[r²SCAN] amorphous InGaZnO4 (cooled at 270 K/ps), O atom (bonded to 2 In and 1 Ga; 2.95 Å from the defect) at an O vacancy holding two H (charge 0; as two H on metals; the missing O was bonded to 2 In and 2 Zn; nearest metals Zn at 1.8 Å, Zn at 2.0 Å, In at 2.2 Å, Ga at 3.4 Å and Ga at 3.5 Å) (remark: not checked against measurements; a learned potential made the glass; includes a lasting rearrangement of the glass; with the core hole its sign may differ): O 1s binding energy shift in the initial-state approximation, relative to the O mean in the pristine film = -0.94 eV, O 1s binding energy shift without final-state effects, relative to the same atom in the absence of the defect = -0.13 eV